Calculated properties

According to r2SCAN+rVV10, the etch step (*Si)2(*SiH)SiH + H(g) → (*Si)(*SiH)SiH2 + *Si (H• breaking the Si-Si back bond; doped with As; As in place of a subsurface Si, two bonds from the site) on H-terminated Si(100)-(2×1) (one H per dimer atom) (1.18 nm² supercell) (remark: a state is metallic, and so sensitive to the k-mesh; for very heavy doping, and the dopant's effect is uncertain by about 0.1 eV) has a zero-point vibrational energy (ZPVE) contribution to the reaction energy from isolated reactants to product of 0.19 eV.